Computed values

compound  symmetry  functional  result
BaTaO₂N  P4/mmm  r2SCAN  closest Ta–N contact distance 2.05 Å; closest Ta–O contact distance 2.05 Å; closest Ba–N contact distance 2.90 Å
NiV₂Se₄  C2/m  r2SCAN  closest V–Se contact distance 2.46 Å; closest Ni–Se contact distance 2.50 Å
cerussite (PbCO₃)  Pnma  r2SCAN  closest C–O contact distance 1.29 Å; closest Pb–O contact distance 2.59 Å
Zr₄C₃N  Pm-3m  r2SCAN  closest Zr–C contact distance 2.34 Å; closest Zr–N contact distance 2.34 Å
Sr₂(O₂)F₂  C2/m  r2SCAN  minimum O–O interatomic distance 1.49 Å; closest Sr–F contact distance 2.51 Å
NaBaBO₃  C2/m  r2SCAN  closest B–O contact distance 1.38 Å; closest Na–O contact distance 2.36 Å; closest Ba–O contact distance 2.76 Å
GaSe₂  P-1  r2SCAN+rVV10  closest Ga–Se contact distance 2.33 Å
Cu₂HgSnSeS₃  Cm  r2SCAN  closest Cu–S contact distance 2.29 Å; closest Cu–Se contact distance 2.45 Å; closest Sn–S contact distance 2.45 Å; closest Hg–S contact distance 2.58 Å